At the HSE06 level, a (001) slab of RhSb (thickness ≈ 10 Å, As substituted for the outermost Sb) (remark: doubtful) shows a DOS near EF (about ±0.2 eV) of 0.350 states/eV per atom.

At the HISS+SOC level, a (110)-oriented tetragonal MgY2Au surface [P4/mmm] (12.9 Å thick film) shows a DOS near EF (about ±0.2 eV) of 0.672 states/eV per atom.

According to HSE06, a (100)-oriented tetragonal NiAu2In surface [I4/mmm] (6.1 Å thick film) has a DOS near EF (about ±0.2 eV) of 0.328 states/eV per atom.

At the HSE06 level, a (001) slab of NbNi2 (film thickness ~11 Å, plane indexed on the ordered lattice) shows a DOS near EF (about ±0.2 eV) of 0.434 states/eV per atom.

At the r²SCAN level, a (110) slab of WIr (with a thickness of about 8 Å) shows a DOS near EF (about ±0.2 eV) of 0.798 states/eV per atom.

According to r2SCAN-L, a (100)-oriented monoclinic Ca2Au2Al surface [C2/c] (14.8 Å thick film) has a DOS near EF (about ±0.2 eV) of 0.521 states/eV per atom.

At the r2SCAN+rVV10 level, a (110)-oriented cubic TiCrMnAl surface [F-43m] (8.4 Å thick film) (remark: doubtful) shows a DOS near EF (about ±0.2 eV) of 0.672 states/eV per atom, a spin polarization P close to the Fermi level of -40.64 % and a maximum spin magnetic moment on a single atom of 3.573 μB.

At the PBEsol level, a (110)-oriented cubic ZrIr2Zn surface [Fm-3m] (6.6 Å thick film) (remark: doubtful) shows a DOS near EF (about ±0.2 eV) of 0.628 states/eV per atom.